Calculated properties

[r²SCAN] trigonal Sc2TaC2N (P-3m1): density = 7.37 g/cm³, energy above competing phases = 13 meV/atom, cohesive energy = 7.25 eV/atom, states at Fermi level = 0.11 per eV per atom
[HSE] orthorhombic KAgTa2Si4O14 (Cmm2): computed least direct gap = 5.17 eV, computed band gap with spin-orbit coupling = 5.10 eV
[r²SCAN+rVV10] monoclinic In2SnTa2O6 (C2/m): formation energy = -2.20 eV per atom
[HSE] orthorhombic Mg2NbO2F3 (Imm2): computed least direct gap = 2.26 eV